compound & space group & case & method & result \\
\hline
(11$\bar{2}$0) ordered In$_{0.5}$Ga$_{0.5}$P surface & R$\bar{3}$m & 4.0 Å slab & MACE-MPA-0 (machine-learned potential) & surface energy 0.6 J m⁻² \\
AuAl$_2$ & - & (311) thin film, about 13 Å thick, with indium in place of the outermost aluminum & mBEEF & work function 4.6 eV \\